Calculated properties

At the r²SCAN+rVV10 level, a gain peak (mostly the antisymmetric deformation of CH3 bonded to N; the lower in wavenumber of 2 such) in the infrared difference spectrum (after less before, reacting groups only, field normal to the surface, 20 cm-1 line width) of the step O-H* + Mo(NMe2)4 → O-Mo(NMe2)3* + HNMe2 on α-cristobalite SiO2(101) with 4.9 single silanols per nm² (1.6 nm² cell) (remark: such values missed their lab check in r2SCAN+rVV10; the product may have lower forms) shows an ω_harm of 1475 cm⁻¹.